Calculated properties

compound	space group	case	method	remark	result
Bi2Te3	R3m	sheet, 2 layers	HSE06+D3	-	energy of cleavage 0.2 J/m^2
(311)-oriented MoCr surface	Fd$\bar{3}$m	3.6 Å thick layer	WC	doubtful	WF 3.8 eV
HfZr$_7$Fe$_2$Ni$_2$As$_4$	Cm	-	r2SCAN meta-GGA	-	volumetric mass density 7.927 g cm⁻³; ⟨d$_{NN}$⟩ 2.537 Å; lattice parameter along the a axis 10.68 Å; b lattice parameter 7.404 Å; unit-cell parameter c 7.662 Å; interaxial angle β in the conventional cell 111.5 °
La$_2$Pd$_3$RuGe$_4$	P$\bar{4}$m2	neutral antisite ruthenium on the palladium sublattice (5-fold site), 30 atoms/cell	HSE12s	-	average DOS within approximately ±0.4 eV of the Fermi level 0.390 states/eV per atom
Ga$_4$Ta$_3$NbO$_{16}$	C2	-	DFT (PBEsol)	doubtful	hole effective mass m$_h$* harmonically averaged over directions 2.082 m_e
InAg	Pmma	-	vdW-DF-cx	doubtful: it includes the strain energy of another functional's geometry	enthalpy of mixing ΔH$_{mix}$ with respect to pure P63/mmc silver and P63/mmc indium 0.165 meV atom⁻¹
Ca$_5$Ge$_3$	I4/mcm	arsenic substitutional on germanium (9-fold site), 1-in-12 replacement	HSE06 hybrid DFT	doubtful: it includes the strain energy of another functional's geometry	substitution energy -1.4 eV
Ga2MgSeSTe2	P1	-	r2SCAN meta-GGA	-	effective mass of electrons 0.22 m_e
(100)-oriented NbPd$_2$ surface	I4/mmm	8.4 Å thick layer	r2SCAN meta-GGA	-	γ$_{surf}$ 2.5 J/m^2
TaAg6Pt2	Immm	-	EAM (force field)	-	bulk modulus 132 GPa
(100)-oriented Ag$_2$InGaSe$_2$Te$_2$ surface	C2	9.3 Å thick layer	HSE06 hybrid DFT	doubtful: the cells may differ in a second way, such as a distortion that only some of them made, so their differences needn't come from the stated change	computed E$_g$ 2.2 eV
Ta$_4$Nb$_2$TiC$_7$	Cm	neutral carbon monovacancy (site 7 of 7), 42-atom simulation cell, with respect to the elemental phases	DFT (PBEsol)	-	ΔE$_f$ 0.4 eV
β-ZrSi	-	cadmium substitutional on zirconium, 25% Cd doping	DFT-LDA	-	average DOS within approximately ±0.4 eV of the Fermi level 0.470 states/eV per atom
MgHgSn2P4	I-4	Ge substituting for P, 1 in 16	HSE06 hybrid DFT	-	computed largest eigenvalue gap in the neighborhood of the Fermi level 0.739 eV; computed E$_{LUMO}$ − E$_{HOMO}$ 0.000 eV
(111)-oriented Cu3Au-type MgPt$_3$ surface	-	4.5 Å thick layer	r2SCAN meta-GGA	-	γ$_{surf}$ 1.7 J/m^2
Zr$_2$AuC	P6$_3$/mmc	-	r2SCAN+SOC	-	average DOS within approximately ±0.4 eV of the Fermi level 0.650 states/eV per atom
CoCr$_2$Te$_4$	-	(001) film, approximately 12 Å thick, indexed in the ordered unit cell, with S on the outermost Te sites	r2SCAN meta-GGA	-	net spin moment 1.0 Bohr magnetons per atom
BaMg5Ga2	Immm	(010) surface, 12.2 Å film	HSE12	-	WF 3.2 eV
(11$\bar{2}$0)-oriented InSnBi surface	P3m1	5.1 Å thick layer	r2SCAN meta-GGA	-	γ$_{surf}$ 0.2 J/m^2
Mg3Pt4Zn	C2/m	In substituting for Zn, 1 in 4	HSE06 hybrid DFT	-	substitution energy 0.1 eV
(10$\bar{1}$0)-oriented PdNi$_5$ surface	P$\bar{3}$m1	4.4 Å thick layer	MEAM (force field)	-	γ$_{surf}$ 1.8 J/m^2
Ba2ZrTiO6	P4mm	neutral Zr interstitial, 30-atom cell	r2SCAN meta-GGA	doubtful	maximum local spin moment 0.682 Bohr magnetons
Ba$_2$MnO$_3$	C2/c	lanthanum substitutional on barium (site 2 of 2), 1-in-8 replacement	mTASK	not the ground state	net spin magnetic moment per cell 19 Bohr magnetons; maximum local spin moment 4.511 Bohr magnetons
(100)-oriented InMnF$_3$ surface	Ama2	4.1 Å thick layer	r2SCAN+rVV10	not the ground state	net spin moment 1.0 Bohr magnetons per atom